{"compound": "isolated slab with 6 metal-atom layers built from bulk antipolar Pbca Hf0.5Zr0.5O2 in the (010) orientation", "system": "(hkl) in the 10.0 × 5.2 × 5.1 Å cell setting, Hf/Zr ordered in alternate planes, in-plane εxx = εyy = -1.5%, no adsorbates", "method": "PBEsol on r²SCAN+rVV10 geometries", "remark": "not checked against measurements", "E_surf (mean of both faces, relative to the equally strained crystal) [J/m²]": 1.79, "total energy referenced to the zero-strain bulk monoclinic phase (space group P21/c) [meV per cation]": 514.3, "E_rel of the parent bulk at equal strain (ref. unstrained bulk m-phase, P21/c) [meV per cation]": 56.5, "absolute difference in E_vac between the top and bottom surfaces [eV]": 0.19}
{"compound": "isolated slab with 16 metal-atom layers built from bulk P21/c ZrO2 in the (-101) orientation", "system": "before adsorption", "method": "r²SCAN on r²SCAN+rVV10 geometries", "remark": "not checked against measurements", "E_surf (mean of both faces) [J/m²]": 1.46, "relative energy with the bulk monoclinic (P21/c) phase set to zero [meV per cation]": 201.8, "absolute difference in E_vac between the top and bottom surfaces [eV]": 0.00}